{"formula": "N vacancy with added 2 F near the interface of pseudomorphic Al0.25Ga0.75N on GaN(0001)", "case": "1.0 Å into the Al0.25Ga0.75N from interface 1, the Ga face, (0001), of GaN against Al0.25Ga0.75N", "xc": "HSE06", "remark": "one site in one model; not checked against measurements", "binding energy (positive if bound) relative to 2 free F atoms (charge +1 before and after) [eV]": 7.97, "binding energy (positive if bound) relative to 2 free F atoms (Fermi level at the VBM of GaN) [eV]": 7.03, "binding energy (positive if bound) relative to 2 free F atoms (Fermi level at mid-gap of GaN) [eV]": 7.97, "binding energy (positive if bound) relative to 2 free F atoms (Fermi level at the CBM of GaN) [eV]": 7.88}